DFT results

Crystal & Symmetry & Method & Formation enthalpy [eV/atom] \\
\hline
orthorhombic La2CoO4 & Cmce & r2SCAN & -2.9 \\